N dangling bond (two Si back-bonds) carrying added H in the interface region of Si3N4 on polar Al0.25Ga0.75N, a-Si3N4, 5.3 Å from interface 1 on metal-polar Al0.25Ga0.75N(0001) by HSE06 (remark: one site in one model; a lower structure may be missing; not checked against measurements) → H dissociation energy to an interstitial site 5.7 Å into a-Si3N4, midgap E_F of Al0.25Ga0.75N (positive if bound) 1.80 eV